Computed values

According to r2SCAN, Ba2RuPdGa6 in R-3m, no. 166 has a mean interband ε2 from 800 to 2500 nm of 36.

According to r2SCAN, Sr2Al7Sn in P-4m2, no. 115 has a mean interband ε2 from 800 to 2500 nm of 22.

At the r2SCAN level, Hf3Ti4As4 in Immm, no. 71 shows a mean interband ε2 from 800 to 2500 nm of 31.

According to r2SCAN, Hf3Ru5B2 in P4/mbm, no. 127 has a mean interband ε2 from 800 to 2500 nm of 24.

At the r2SCAN level, MgHf2Ir3 in P4/mmm shows a mean interband ε2 from 800 to 2500 nm of 28.

At the r2SCAN level, Ta2GaB in P6_3/mmc, no. 194 shows a mean interband ε2 from 800 to 2500 nm of 24.

According to r2SCAN, ordered Pt2Ga0.5Al0.5 in Cmcm, no. 63 has a mean interband ε2 from 800 to 2500 nm of 42.

At the r2SCAN level, MgPd4Te in Amm2, no. 38 shows a mean interband ε2 from 800 to 2500 nm of 27.

According to r2SCAN+rVV10, Ca3Pd2Bi3 in Cmcm, no. 63 has a mean interband ε2 from 800 to 2500 nm of 17.

At the r2SCAN level, U2OsC2 in I4/mmm, no. 139 shows a mean interband ε2 from 800 to 2500 nm of 46.

According to r2SCAN, Pt2Ag4Au3 in P-1, no. 2 has a mean interband ε2 from 800 to 2500 nm of 25.

At the r2SCAN level, Ti2BC in Cmcm shows a mean interband ε2 from 800 to 2500 nm of 18.

At the r2SCAN level, ordered W0.625Mo0.375 in P4/mmm, no. 123 shows a mean interband ε2 from 800 to 2500 nm of 20.

According to r2SCAN, Hf8CN4 in R-3m, no. 166 has a mean interband ε2 from 800 to 2500 nm of 29.

According to r2SCAN, Ti3Fe2Cu in P4/mmm has a mean interband ε2 from 800 to 2500 nm of 26.

At the r2SCAN level, Ta2Mn in Cmcm shows a mean interband ε2 from 800 to 2500 nm of 35.

At the r2SCAN level, Ti2PdPt9 in P4/mmm, no. 123 shows a mean interband ε2 from 800 to 2500 nm of 53.

At the r2SCAN level, Mg15In in P-6m2, no. 187 shows a mean interband ε2 from 800 to 2500 nm of 81.

At the r2SCAN level, Hf4FeCo3 in I4/mmm, no. 139 shows a mean interband ε2 from 800 to 2500 nm of 15.

According to r2SCAN, Sc3PtGaAl2Ge2 in Amm2, no. 38 has a mean interband ε2 from 800 to 2500 nm of 19.

At the r2SCAN+U level, Cu2FeO4 in I4_1/amd, no. 141 shows a mean interband ε2 from 800 to 2500 nm of 2.2.

According to r2SCAN, HfTa2Sn in P2_1/m, no. 11 has a mean interband ε2 from 800 to 2500 nm of 32.

According to r2SCAN, Er7Ni2Te2 in Imm2, no. 44 has a mean interband ε2 from 800 to 2500 nm of 26.

At the r2SCAN level, PdGeAs4 in P2_1/c, no. 14 shows a mean interband ε2 from 800 to 2500 nm of 33.